Computed values

formula & space group & system & method & remark & result \\
\hline
NbMoS$_3$Se & P3m1, no. 156 & at 3 GPa & PBE+D3(BJ) & - & density of states within about 0.4 eV of the Fermi energy 0.361 states/eV per atom \\
SbB2N3 & Cm & on the lattice of AlB2N3 & PBE & - & density of states within about 0.4 eV of the Fermi energy 0.103 states/eV per atom \\
TaSiC$_2$ & P3m1, no. 156 & P3m1 order with 12% unlike pairs & PBE & - & density of states within about 0.4 eV of the Fermi energy 0.219 states/eV per atom \\
HfTiRu$_2$O$_8$ & P2/m, no. 10 & +1.2% uniaxial strain along [100] & PBEsol & doubtful: the average over energy may be far from the value at the Fermi level itself, and can even change the other way & density of states within about 0.4 eV of the Fermi energy 0.645 states/eV per atom \\
Cu$_3$S$_2$Se & P$\bar{6}$m2, no. 187 & +2.4% uniaxial strain along [0001], other dimensions held & LDA & - & density of states within about 0.4 eV of the Fermi energy 0.306 states/eV per atom; E$_{strain}$ 5.167 meV/atom; axial stress under uniaxial loading (tensile positive) 3.942 GPa \\
Au$_3$Al$_2$GaSe$_6$ & Cm, no. 8 & - & MS2 & - & density of states within about 0.4 eV of the Fermi energy 0.258 states/eV per atom \\
TaNbN$_2$ & P$\bar{6}$, no. 174 & +3% uniaxial strain along [0001] & PBE+rVV10L & - & density of states within about 0.4 eV of the Fermi energy 0.137 states/eV per atom \\
HgSTe4 & Pmmn & - & PBE & doubtful & density of states within about 0.4 eV of the Fermi energy 0.533 states/eV per atom \\
Nb3WO8 & P2/m & - & PBE & - & density of states within about 0.4 eV of the Fermi energy 0.439 states/eV per atom \\
Be$_{12}$V & I4/mmm, no. 139 & +1% biaxial strain in the (001) plane & revTPSS & - & density of states within about 0.4 eV of the Fermi energy 0.219 states/eV per atom; spin polarisation near the Fermi level 0.42 %; maximum local spin moment 0.479 Bohr magnetons \\
ScMn$_2$ & P6$_3$/mmc, no. 194 & on the lattice of TaMn2 & PBEsol & - & density of states within about 0.4 eV of the Fermi energy 1.078 states/eV per atom \\
Cr$_2$MoO$_9$ & Cmmm, no. 65 & on the lattice of W2MoO9 & PBEsol & - & density of states within about 0.4 eV of the Fermi energy 0.401 states/eV per atom; spin polarisation near the Fermi level -17.65 %; maximum local spin moment 0.121 Bohr magnetons \\
Hf3NbO8 & P-4m2 & - & r2SCAN & doubtful: the average over energy may be far from the value at the Fermi level itself, and can even change the other way & density of states within about 0.4 eV of the Fermi energy 0.258 states/eV per atom \\
Si$_3$C$_2$Ge & P3m1, no. 156 & at 4 GPa & rev-vdW-DF2 & doubtful: the average over energy may be far from the value at the Fermi level itself, and can even change the other way & density of states within about 0.4 eV of the Fermi energy 0.214 states/eV per atom \\
Hf$_2$TiC$_3$ & P2/m, no. 10 & -3.6% biaxial strain in the (001) plane & WC & - & density of states within about 0.4 eV of the Fermi energy 0.147 states/eV per atom \\
V2S3Se & P-6m2 & on the lattice of Mo2S3Se & PBE+D3(BJ) & - & density of states within about 0.4 eV of the Fermi energy 0.477 states/eV per atom; spin polarisation near the Fermi level -12.25 %; maximum local spin moment 0.794 Bohr magnetons \\